trigonal ScInIrO6 (P-31c) by r2SCAN => energy above hull 67 meV/atom, cohesive energy 5.24 eV/atom, density 6.97 g/cm³, formation energy with spin-orbit coupling -1.847 eV/atom